Computed values

crystal	symmetry	system	functional	work function [eV]
SrCo$_2$GeP(100) surface	I4mm	7.5 Å film	HSE06	3.95
ScAuAg(100) surface	P4/nmm	5.3 Å film	mTASK	3.01
Ca$_2$In$_2$Bi$_3$(100) surface	C2/m	8.1 Å film	EV93	3.33
SrNiSi$_3$(100) surface	I4mm	12.4 Å film	LDA	3.89
Ba3Ge4	Immm	(100) surface, 8.5 Å film	r2SCAN	2.69
Pt$_3$Pd(0001) surface	P6$_3$/mmc	9.3 Å film	LDA	5.96
V$_3$Ag$_2$(110) surface	I4/mmm	8.5 Å film	r2SCAN	4.37
HfWO$_4$(100) surface	Cmmm	10.2 Å film	PBEsol	4.80